{"formula": "(10-10) hexagonal ZnS surface", "case": "13.1 Å slab", "xc": "PBE+D3(BJ)", "IP [eV]": 6.0, "expt.": "ZnS (phase not stated): ionisation energy = 7.5 eV"}
{"formula": "(10-10) hexagonal ZnTe surface", "sg": "P6_3mc", "case": "11.1 Å slab", "xc": "PBE0@PBE", "IP [eV]": 6.0, "expt.": "ZnTe (cubic): ionisation energy = 5.76 eV (298 K, photoelectric threshold)"}
{"formula": "(1 0 0) beta-Ga2O3 surface", "sg": "C2/m", "case": "12.1 Å slab", "xc": "PBE+D3", "IP [eV]": 7.0}
{"formula": "1T-PtSe2", "sg": "P-3m1", "case": "nanosheet, 3 ML", "xc": "vdW-DF-C09", "IP [eV]": 5.0}